First-principles data

Crystal, System, Theory, Remark, Result
HCOOH* → COOH* + H* on Ir(111) with 1.9 hfac ligands per nm² preadsorbed, "1.61 nm² cell, hfac: hexafluoroacetylacetonate", RPBE//rev-vdW-DF2, -, reverse reaction barrier with respect to separately adsorbed products 0.87 eV
Si3H8(ads) → SiH3SiHSiH3(ads) + H(ads) on acac-precovered (1.9 nm⁻²) Ni/Si-terminated NiSi(111), "1.54 nm² cell, acac: acetylacetonate", RPBE//rev-vdW-DF2, -, reverse reaction barrier with respect to separately adsorbed products 1.21 eV
splitting of surface-bound CoCl2 into surface-bound CoCl and Cl on the Co/Si-terminated (100) face of CoSi already carrying 15.4 adsorbed hydrogen atoms per square nanometer, 1.17 nm² cell, optB88-vdW//rev-vdW-DF2, "the same calculation in rev-vdW-DF2 missed its lab check on clean surfaces' barriers; the program warned about an electronic state; the barrier may be too high, as the path starts above the reactants' lowest state", reverse reaction barrier with respect to separately adsorbed products 0.62 eV
Rh(CO)2* → Rh(CO)* + CO* on the Al/Rh-terminated RhAl(110) surface with 11.9 preadsorbed Al atoms/nm², 1.01 nm² cell, rev-vdW-DF2, "this method missed its lab check on clean surfaces' barriers; the surface itself rearranges; the barrier may be too high, as the path starts above the reactants' lowest state", reverse reaction barrier with respect to separately adsorbed products 1.08 eV
"Ni(CH2CHCH2)2_ad → Ni(CH2CHCH2)_ad + CH2CHCH2_ad on Ni-precovered NiSi2(111) (Si-term., 15.6 Ni_ad/nm²)", 1.15 nm² cell, RPBE//rev-vdW-DF2, an earlier saddle may be higher; the top lies below the separated reactants or products, reverse reaction barrier with respect to separately adsorbed products 0.21 eV; transition-state energy referenced to the vapour-phase reactant -0.82 eV
reaction Ni(CH2CHCH)* → Ni* + CH2CHCH* on Ni-terminated δ-Ni2Si(100) (axes b < a < c) precovered with 8.6 SiCl per nm², 1.05 nm² cell, optB88-vdW//rev-vdW-DF2, "the same calculation in rev-vdW-DF2 missed its lab check on clean surfaces' barriers; the layer rearranges into a lower form than its reference; the surface itself rearranges; the layer rearranges into a higher form than its reference, and a lower one may exist; the layer has a lower arrangement that the search missed; the barrier may be far too high, as the path may not begin at the reactant's lowest pose; the saddle has no imaginary mode on a rigid slab", reverse reaction barrier with respect to separately adsorbed products 0.70 eV
CH3OH* → CH3O* + H* step on an Ru(0001) slab with 1.9 chd per nm² already adsorbed, "1.59 nm² cell, chd: 1,3-cyclohexadiene", RPBE//rev-vdW-DF2, -, reverse reaction barrier with respect to separately adsorbed products 1.17 eV
the reaction SiCl2* → SiCl* + Cl* on Si-terminated CoSi2(111) precovered with 10.8 O per nm², 1.12 nm² cell, RPBE//rev-vdW-DF2, "the surface itself rearranges; the layer rearranges into a lower form than its reference; an adsorbed state may be short-lived; the layer has a lower arrangement that the search missed; may include a further rebuilding of the surface; only an estimate, as no saddle converged", reverse reaction barrier with respect to separately adsorbed products 1.29 eV
the reaction HCOOH* → COOH* + H* on Mo(321) precovered with 7.2 Cl per nm², 1.11 nm² cell, optB88-vdW//rev-vdW-DF2, "the same calculation in rev-vdW-DF2 missed its lab check on clean surfaces' barriers; the barrier may be too high, as the path starts above the reactants' lowest state", "reverse reaction barrier with respect to separately adsorbed products 1.11 eV; TS energy shift, covered minus clean surface, gas-referenced 1.01 eV"
SiH3CH3* dissociating into SiH2CH3* and H* on Ru/Si-terminated RuSi (CsCl type) (110) precovered with 3.1 PF3 per square nanometre, 0.97 nm² cell, rev-vdW-DF2, this method missed its lab check on clean surfaces' barriers, "reverse reaction barrier with respect to separately adsorbed products 0.43 eV; transition-state energy referenced to the vapour-phase reactant -1.05 eV; TS energy shift, covered minus clean surface, gas-referenced 0.24 eV"
CoCl2* → CoCl* + Cl* on Al/Co-terminated CoAl(110) with 6.6 preadsorbed CH3 per nm², 0.91 nm² cell, RPBE//rev-vdW-DF2, -, reverse reaction barrier with respect to separately adsorbed products 0.42 eV; transition-state energy referenced to the vapour-phase reactant 0.07 eV
ALD surface step H2O* + F* → HF* + OH* on Rh(111) with 11.9 nm⁻² of preadsorbed F, 1.01 nm² cell, RPBE//rev-vdW-DF2, "an adsorbed state may be short-lived; the barrier may be too low, as DFT didn't follow the whole path", reverse reaction barrier with respect to separately adsorbed products 1.34 eV
elementary step Si2H6* → SiH3SiH2* + H* on tetragonal WSi2(112) (Si termination) with N(CH3)2 pre-adsorbed at 4.0 per nm², 1.24 nm² cell, RPBE//rev-vdW-DF2, -, "reverse reaction barrier with respect to separately adsorbed products 1.41 eV; transition-state energy referenced to the vapour-phase reactant 1.59 eV; TS energy shift, covered minus clean surface, gas-referenced 0.98 eV"
reaction H2* + I* → HI* + H* on Al-terminated Al3Ta(110) precovered with 6.5 I per nm², 1.4 nm² cell, r²SCAN+rVV10//rev-vdW-DF2, "the same calculation in rev-vdW-DF2 missed its lab check on clean surfaces' barriers; the surface itself rearranges; the layer rearranges into a lower form than its reference; the layer has a lower arrangement that the search missed; the layer rearranges into a higher form than its reference, and a lower one may exist; only an estimate, as no saddle converged", reverse reaction barrier with respect to separately adsorbed products 1.23 eV
"SiH3CH3* → SiH2CH3* + H* on TaSi2(10-12), Si-terminated, 7.9 CH3 nm⁻² precoverage", 1.53 nm² cell, rev-vdW-DF2, "this method missed its lab check on clean surfaces' barriers; the surface itself rearranges; the layer rearranges into a higher form than its reference, and a lower one may exist; an adsorbed state may be short-lived; the layer has a lower arrangement that the search missed; counts from the reactant's rearranged layer; the top may be too high, as its layer is in a higher form than the reactant's; only an estimate, as no saddle converged", reverse reaction barrier with respect to separately adsorbed products 0.74 eV
the reaction AlH(CH3)2* → AlH(CH3)* + CH3* on Al-terminated RuAl(100) precovered with 1.9 PF3 per nm², 1.07 nm² cell, RPBE//rev-vdW-DF2, -, "reverse reaction barrier with respect to separately adsorbed products 0.49 eV; transition-state energy referenced to the vapour-phase reactant -0.51 eV; TS energy shift, covered minus clean surface, gas-referenced 0.09 eV"